With PBEsol, we obtain for Cu5PS4Cl2 (space group Amm2) a computed band gap E_g of 1.2 eV.
Calculations on orthorhombic NbSi3C4 (space group Amm2, No. 38) (at a pressure of 6 GPa) with HSE06 yield an electronic DOS in a window of about ±0.2 eV centered on the Fermi energy of 0.198 states/eV per atom.
Calculations on trigonal GaAl2Sb3 (gallium aluminum antimonide) (space group P3m1, No. 156) with r²SCAN yield a length of lattice vector a of 4.346 Å, a length of lattice vector c of 21.51 Å, a mass density of 4.615 g/cm3 and a mean nearest-neighbour distance of 2.668 Å.
Calculations on tetragonal Ti2InGe (titanium indium germanide) (space group P4/mmm, No. 123) with TPSS yield a formation energy of -0.4 eV atom⁻¹.
With HSE06, we obtain for tetragonal Sc2MnCdC (scandium manganese cadmium carbide) (space group P4/mmm, No. 123) (with the lattice vectors of Sc2MnAuC) a net magnetization of 0.7 μ_B/atom.
Calculations on Bi12ZrO20 sillenite with r²SCAN yield a m_e* of 0.53 m₀.
With PBEsol, we obtain for TiPt2CoGe2 (space group P-6m2) (at 6 GPa) a volume per atom of 14 Å³ per atom.
Calculations on triclinic intermetallic WMo2 (space group P-1, No. 2) with WC yield an electronic DOS in a window of about ±0.2 eV centered on the Fermi energy of 0.577 states/eV per atom.
Calculations on Ir2Ga5 (space group C2/c) with PET-MAD-S 1.6 (machine-learned potential) yield a volume per atom of 16 Å³ per atom.
Calculations on monoclinic intermetallic Mn5Fe (space group Cm, No. 8) ((100) plane strained biaxially by -1.6%) with r2SCAN+rVV10 yield an electronic DOS in a window of about ±0.2 eV centered on the Fermi energy of 1.156 states/eV per atom.
With PBEsol, we obtain for orthorhombic In5Bi3S3 (indium bismuth sulfide) (space group Pmm2, No. 25) (remark: doubtful) an index of refraction n for 589 nm light of 3.176.
With rev-vdW-DF2, we obtain for rhombohedral Ge4Sb2S7 (space group R-3m, No. 166) (-2% [1-100] uniaxial strain) (remark: doubtful) a m_e* of 0.22 m₀.